First-principles data

At the PBEsol ΔSCF on r2SCAN geometries level, substitutional scandium on the gallium site complexed with substitutional tin on the gallium site in wurtzite gallium nitride [P6$_3$mc, no. 186] (charge +1, atom: Sn with 4 N at 2.03 to 2.05 Å, part of the defect) (remark: such values missed their lab check, which had only other elements) shows a Sn 3d BE shift referenced to the tin-on-gallium defect with charge +1 of -0.03 eV.

According to r2SCAN ΔSCF, substitutional tin on the silicon site complexed with potassium in an interstitial position in alpha-quartz silica [P3$_2$21, no. 154] (charge +1, atom: Sn with 4 O at 1.90 to 1.94 Å, part of the defect) (remark: such values missed their lab check, which had only other elements) has a Sn 3d BE shift referenced to the tin-on-silicon defect with charge 0 of 1.05 eV, an initial-state contribution to the Sn 3d core-level shift relative to substitutional Sn on the Si site in charge state 0 of 1.11 eV and a final-state screening term in ΔE$_B$(Sn 3d) relative to Sn_Si(q = 0) of -0.06 eV.

At the HSE06 ΔSCF on r2SCAN geometries level, substitutional sulfur on the arsenic site complexed with substitutional tin on the gallium site in ZB gallium arsenide (charge 0, atom: Sn with 3 As at 2.68 to 2.69 Å and 1 S at 3.13 Å, part of the defect) (remark: such values missed their lab check, which had only other elements; one k-point can split like atoms by about 0.3 eV) shows a Sn 3d BE shift referenced to the tin-on-gallium defect with charge +1 of -1.32 eV.

According to PBEsol ΔSCF on r2SCAN geometries, Sn on Hf's site next to interstitial N in monoclinic HfO2 [P21/c] (charge +1, atom: Sn with 7 O at 2.02 to 2.38 Å, part of the defect) (remark: such values missed their lab check, which had only other elements) has a Sn 3d BE shift referenced to the tin-on-hafnium defect with charge 0 of 0.41 eV.